single tungsten adatom on Cu(111) whose surface layer is a quarter Au by r2SCAN+rVV10 (remark: the added element's arrangement is assumed) -> shortest distance to an Cu atom at the most stable adsorption site 2.42 angstrom, height above the topmost atom of the clean surface at the most stable adsorption site 1.68 angstrom, q_Bader at the most stable adsorption site 0.44 e, absolute Hirshfeld spin moment of the adatom at its most stable site 3.57 μB